{"compound": "bare W(110) surface", "system": "ordered monolayer of the carboxylic acid C8H8O2 (R-COOH → RCOO* + ½ H2, R = benzyl), areal density 4.04 nm⁻², 2-molecule supercell", "method": "r2SCAN+rVV10 on rev-vdW-DF2 geometries", "remark": "not checked against measurements", "monolayer formation energy per molecule from the uncoated substrate and the vapor (negative values favorable) [eV]": -2.76, "Φ_bare [eV]": 5.01}